orthorhombic Zr11VO24 in Pmm2 was studied in r²SCAN+U, where its first-neighbor distance r(V–O) equals 1.82 angstrom and its first-neighbor distance r(Zr–O) equals 2.02 angstrom. Within r²SCAN+rVV10 shifted to the HSE06 gap, monoclinic Ba2CaIn2P4 in C2/m is found to have a principal refractive index at 589 nm (axis inclined 18° to c) of 3.54, a refractive index nb at 589 nm of 3.57 and a 589 nm refractive index along an indicatrix axis inclined at 37° to a of 3.79. Within DFT-r2SCAN, monoclinic Ag2Ru2O7 in C2/m is found to have a magnetic moment of 0.00 Bohr magnetons per atom. Pt2ZnGa3 in Pmc21 was studied in DFT-r2SCAN, where its 44 component of the elastic stiffness tensor in Voigt notation equals 42.1 GPa, its 55 component of the elastic stiffness tensor in Voigt notation equals 72.4 GPa and its 66 component of the elastic stiffness tensor in Voigt notation equals 82.1 GPa. hexagonal Ba3Fe2WO9 in P6_3mc was studied in r²SCAN+U, where its energy above the convex hull equals 0.0 meV atom⁻¹ and its ρ_calc equals 6.90 g/cm3. Within r²SCAN+rVV10, monoclinic C3H11IN2 in P2_1/c is found to have an I 5p PDOS per atom integrated over occupied states of 5.7 and an occupied I 5p band centre relative to the VBM of -0.39 eV. monoclinic HgPdSe2 in C2/m was studied in r²SCAN+rVV10, where its ⟨q_Bader⟩(Hg) equals 0.36 e, its ⟨q_Bader⟩(Pd) equals 0.20 e and its ⟨q_Bader⟩(Se) equals -0.28 e. Within DFT-r2SCAN, hexagonal Mg3IrPt2In3 in P-62m is found to have an interband imaginary permittivity ε″ at 3 eV of 8.5 and an interband imaginary permittivity ε″ at 5 eV of 6.6. Within DFT-r2SCAN, Ca2Ir2Al3 in C2/m is found to have a first-neighbor distance r(Ir–Al) of 2.51 angstrom and a first-neighbor distance r(Ca–Ir) of 2.97 angstrom. Within DFT-r2SCAN, hexagonal Sc6RuIn2 in P-62m is found to have an optical reflectivity R at 450 nm of 42 %, an optical reflectivity R at 550 nm of 41 %, an optical reflectivity R at 633 nm of 46 % and an optical reflectivity R at 650 nm of 48 %. Within r²SCAN+rVV10 shifted to the HSE06 gap, monoclinic RbInP2S7 in C2 is found to have a long-wavelength refractive index of 2.23, an optical dielectric constant of 4.96, a refractive index at a wavelength of 589 nm of 2.33, an optical anisotropy Δn in the long-wavelength limit of 0.075, a Δn(589 nm) of 0.101 and an Abbe coefficient of 15. monoclinic Tl2Ac2NpS6 in C2/m was studied in r²SCAN+rVV10, where its separation of the two highest valence bands in the VBM spin channel equals 0.05 eV. tetragonal Co3RhIr12 in P4/mmm was studied in DFT-r2SCAN, where its density of states at the Fermi level equals 0.85 per eV per atom. Within DFT-r2SCAN, tetragonal Y5Ir4Zn in P4/mmm is found to have a ⟨q_Bader⟩(Y) of 1.66 e, a ⟨q_Bader⟩(Ir) of -1.80 e and a ⟨q_Bader⟩(Zn) of -1.11 e. monoclinic ordered LaSb0.5As0.25P0.25 in P2/m was studied in r²SCAN+rVV10, where its interband imaginary permittivity ε″ at 0.5 eV equals 8.3, its interband imaginary permittivity ε″ at 0.75 eV equals 12, its interband imaginary permittivity ε″ at 1 eV equals 11, its interband imaginary permittivity ε″ at 1.25 eV equals 10, its interband imaginary permittivity ε″ at 1.5 eV equals 10 and its interband imaginary permittivity ε″ at 2 eV equals 7.9. Within r²SCAN+rVV10, orthorhombic Na3BaSr2BiAs2 in Amm2 is found to have a ⟨q_Bader⟩(Na) of 0.77 e, a ⟨q_Bader⟩(Ba) of 1.22 e, a ⟨q_Bader⟩(Sr) of 1.38 e, a ⟨q_Bader⟩(Bi) of -2.10 e and a ⟨q_Bader⟩(As) of -2.09 e. C20H24N2O14Rb2 in P-1 was studied in r²SCAN+rVV10, where its abs(CQ) for N equals 3.28 MHz and its highest NQR transition frequency for N equals 2.46 MHz. tetragonal Sc2CoAl8 in P4/mmm was studied in DFT-r2SCAN, where its zz component of the Sc electric-field-gradient tensor in its principal axis system equals -0.18 ×10²¹ V/m², its electric field gradient asymmetry η at the scandium nucleus equals 0.00, its abs(CQ) for Sc equals 0.976 MHz, its highest NQR transition frequency for Sc equals 0.209 MHz, its zz component of the Co electric-field-gradient tensor in its principal axis system equals 1.03 ×10²¹ V/m² and its electric field gradient asymmetry η at the cobalt nucleus equals 0.00. Within r²SCAN+rVV10, orthorhombic Sr2InSbSe5 in Cmc2_1 is found to have an energy spacing of the two uppermost valence bands of 0.49 eV. Within r²SCAN+rVV10 shifted to the HSE06 gap, Cs2S2 in P41212 is found to have an ordinary-ray index of refraction at a wavelength of 589 nm of 1.87 and a refractive index at 589 nm for light polarized along c of 1.85. triclinic RuS3Cl8 in P-1 was studied in DFT-r2SCAN, where its r2SCAN gap without SOC equals 2.17 eV. orthorhombic SrCaCdBi2 in Cmc2_1 was studied in r²SCAN+rVV10, where its zz component of the Sr electric-field-gradient tensor in its principal axis system equals 1.44 ×10²¹ V/m², its electric field gradient asymmetry η at the strontium nucleus equals 0.27, its abs(CQ) for Sr equals 10.6 MHz, its highest NQR transition frequency for Sr equals 1.76 MHz, its zz component of the Ca electric-field-gradient tensor in its principal axis system equals 0.82 ×10²¹ V/m² and its electric field gradient asymmetry η at the calcium nucleus equals 0.24. monoclinic Ag2NpO4 in C2/m was studied in r²SCAN+U, where its largest local spin moment inside an integration sphere equals 0.95 μB. Within DFT-r2SCAN, monoclinic Y2Ti4Zn3N3 in C2/c is found to have a formation energy from the elements of -1.20 eV/atom. tetragonal Hf4NbIr3 in I4/mmm was studied in DFT-r2SCAN, where its first-neighbor distance r(Hf–Ir) equals 2.82 angstrom and its first-neighbor distance r(Hf–Nb) equals 2.84 angstrom. monoclinic Tl2NdTbS4 in P2/m was studied in r²SCAN+rVV10 (remark: 4f levels left out), where its computed band gap equals 1.70 eV. orthorhombic Ba2ZnUTe5 in Cmc2_1 was studied in r²SCAN+rVV10, where its occupied U 5f band centre relative to the VBM equals -0.85 eV, its Te 5s PDOS per atom integrated over occupied states equals 1.8, its occupied Te 5s band centre relative to the VBM equals -10.57 eV, its Te 5p PDOS per atom integrated over occupied states equals 4.9 and its occupied Te 5p band centre relative to the VBM equals -2.10 eV. Within r²SCAN+rVV10, Sr4As2Se in Fd-3m is found to have a formation energy from the elements of -1.52 eV/atom. PtIn6Ge2 in P-62m was studied in DFT-r2SCAN, where its Pt 5d PDOS per atom integrated over occupied states equals 9.0, its centroid of the occupied Pt 5d PDOS (EF = 0) equals -3.74 eV, its In 5s PDOS per atom integrated over occupied states equals 1.2, its centroid of the occupied In 5s PDOS (EF = 0) equals -4.93 eV, its In 5p PDOS per atom integrated over occupied states equals 1.7 and its centroid of the occupied In 5p PDOS (EF = 0) equals -4.26 eV. tetragonal CaMg2Ag2 in I4/mmm was studied in DFT-r2SCAN, where its absorption cross section per unit volume of a small sphere in water from 400 to 700 nm equals 25 μm²/μm³ and its absorption cross section per unit volume of a small sphere in water from 700 to 1350 nm equals 2.0 μm²/μm³. Within r²SCAN+rVV10, rhombohedral KNdTe2 in R-3m is found to have an energy spacing of the two uppermost valence bands of 0.00 eV. orthorhombic AgInHfS4 in Imma was studied in DFT-HSE06, where its computed band gap equals 1.56 eV.